First-principles data

[r²SCAN] SnMgSc (P6_3/mmc, no. 194): formation energy = -0.47 eV/atom
[r²SCAN] BiY4SeS2 (P2/m, no. 10): unscreened plasma energy of free electrons = 3.25 eV, least unscreened plasma energy over polarisations = 2.58 eV, lowest plasmon = 16.53 eV, sunlight absorbed by an opaque piece = 54 %, daylight through a 10 nm film = 52 %, width of hyperbolic range = 0.01 eV
[r²SCAN] UAuNaS3 (Cmcm, no. 63): volume = 24.1 Å³/atom
[r²SCAN] Ti2Ta2In (I4/mmm): absorption of a small sphere in water (400 to 700 nm) = 16 μm²/μm³, absorption of a small sphere in water (700 to 1350 nm) = 4.1 μm²/μm³